PBE gives ScBAs2 in Cm (+1.5% equibiaxial strain in (001)) a longest Sc bond length in the first coordination shell of 3.498 Å.
r2SCAN+rVV10 gives Cr3Si-type Nb3Sb (-1% equibiaxial strain in (111)) a density of electronic states g(E) within roughly 0.2 eV on either side of the Fermi level of 0.505 states/eV per atom.
r2SCAN+D4 predicts that AgNaH2O2 in Pm has a density of electronic states g(E) within roughly 0.2 eV on either side of the Fermi level of 0.019 states/eV per atom.
revPBE predicts that HfTi3O8 in C222 (+2.25% uniaxial strain along [100]) (remark: doubtful) has a m_h* (harmonic average over directions) of 2.283 m_e.